DFT-r2SCAN gives a Zn atom (bonded to 3 O; 3.97 Å from the defect) at an O vacancy holding one H (charge +1; as H on metal; the missing O was bonded to 2 Ga and 1 Zn; nearest metals Zn at 2.0 Å, Ga at 2.5 Å, Ga at 3.3 Å, In at 3.6 Å and In at 3.7 Å) in InGaZnO₄ in a low-density amorphous state at 4.75 g/cm³ (remark: such values missed their lab check; a learned potential made the glass; includes a lasting rearrangement of the glass) a quadrupole coupling C_Q of ⁶⁷Zn of 49.3 MHz and a field-gradient asymmetry η of 0.30.